First-principles data

r²SCAN run on rhombohedral Ga3 Sn2 [R-3m] finished: perceptual lightness L* = 96, CIELAB red-green coordinate a* = 0.00, CIELAB b* = 0.00, CIELAB chroma C* = 0.00
r²SCAN run on hexagonal Au1 Ni1 S2 [P6_3/mmc] finished: perceptual lightness L* = 70, CIELAB red-green coordinate a* = -8, CIELAB b* = 3, CIELAB chroma C* = 9
r²SCAN+rVV10 run on tetragonal Ba2 Bi4 Ca1 Pd3 [P-4m2] finished: perceptual lightness L* = 65, CIELAB red-green coordinate a* = 4, CIELAB b* = -5, CIELAB chroma C* = 7
r²SCAN run on NbPt14Zn [P4/mmm] finished: perceptual lightness L* = 88, CIELAB red-green coordinate a* = -1, CIELAB b* = 4, CIELAB chroma C* = 4
r²SCAN run on NaCl-type terbium arsenide finished: perceptual lightness L* = 66, CIELAB red-green coordinate a* = 2, CIELAB b* = 0.00, CIELAB chroma C* = 2
r²SCAN run on tetragonal C1 La2 Ru1 Zn1 [P4/mmm] finished: perceptual lightness L* = 80, CIELAB red-green coordinate a* = -1, CIELAB b* = 7, CIELAB chroma C* = 7
r²SCAN+rVV10 run on orthorhombic Bi8 Ca3 Pd4 [Pbam] finished: perceptual lightness L* = 81, CIELAB red-green coordinate a* = 0.00, CIELAB b* = 7, CIELAB chroma C* = 7
r²SCAN run on orthorhombic Pd4 Si1 [Cmmm] finished: perceptual lightness L* = 77, CIELAB red-green coordinate a* = 0.00, CIELAB b* = 0.00, CIELAB chroma C* = 0.00
r²SCAN run on monoclinic Ag1 Au2 Sn8 [C2/m] finished: perceptual lightness L* = 91, CIELAB red-green coordinate a* = 0.00, CIELAB b* = 0.00, CIELAB chroma C* = 0.00
r²SCAN run on tetragonal N1 Nb1 Ti2 Zn1 [P4/mmm] finished: perceptual lightness L* = 79, CIELAB red-green coordinate a* = 1, CIELAB b* = 0.00, CIELAB chroma C* = 1
r²SCAN run on YTiPd6 [P4/mmm] finished: perceptual lightness L* = 81, CIELAB red-green coordinate a* = 5, CIELAB b* = 4, CIELAB chroma C* = 7
r²SCAN run on Mg3Pt4In4 [Immm] finished: perceptual lightness L* = 85, CIELAB red-green coordinate a* = 3, CIELAB b* = 3, CIELAB chroma C* = 4
r²SCAN run on RbCdIn6 [P4/mmm] finished: perceptual lightness L* = 85, CIELAB red-green coordinate a* = 1, CIELAB b* = 1, CIELAB chroma C* = 2
r²SCAN run on hexagonal B2 Ir3 Pu1 [P6/mmm] finished: perceptual lightness L* = 73, CIELAB red-green coordinate a* = 2, CIELAB b* = 0.00, CIELAB chroma C* = 2
r²SCAN run on monoclinic Ag1 La2 Ni1 [P2_1/m] finished: perceptual lightness L* = 80, CIELAB red-green coordinate a* = 0.00, CIELAB b* = 4, CIELAB chroma C* = 4
r²SCAN run on tetragonal B2 Co1 Cr2 [P4/mbm] finished: perceptual lightness L* = 78, CIELAB red-green coordinate a* = -2, CIELAB b* = 4, CIELAB chroma C* = 5